Computed values

PBEsol run on VCsS₂ (C2/c), (001) face, thickness t = 10.3 Å finished: maximum atom-resolved spin moment = 1.742 μB
PBEsol run on TiFe₃Bi₃PbO₁₂ (P1) (remark: not the ground state) finished: maximum atom-resolved spin moment = 3.669 μB
r²SCAN+rVV10 run on α-PbO (P4/nmm), Ru substituting for Pb, 1 in 16 (remark: doubtful: differences from other cells or methods may come from unequal k-meshes, smearings or other settings) finished: maximum atom-resolved spin moment = 1.363 μB
PBEsol run on IrMn₃ (Pm-3m), (111) face, thickness t = 8.2 Å (remark: doubtful: the cells may be in different spin or electronic states, so their differences needn't come from the stated change) finished: maximum atom-resolved spin moment = 0.870 μB
r2SCAN run on CrCs₂F₆, (110) surface slab, about 13 Å thick, with chlorine in place of the outermost fluorine finished: maximum atom-resolved spin moment = 1.764 μB
r2SCAN run on CrAgSrTe₃ (P2₁/m), (010) face, thickness t = 6.3 Å finished: maximum atom-resolved spin moment = 3.597 μB
r2SCAN run on MgNiF5 (C2/c) (remark: not the ground state) finished: maximum atom-resolved spin moment = 0.891 μB
WC run on AgCuAsO4 (I-4) (remark: doubtful: the moment doesn't fit the electron count, so bands are partly filled on this k-mesh) finished: maximum atom-resolved spin moment = 0.540 μB